compound & symmetry & functional & DOS within ~0.2 eV of E$_{F}$ [states/eV per atom] \\
\hline
Zr$_{2}$TiSe$_{3}$Te$_{3}$ & P3m1 & PBEsol & 0.330 \\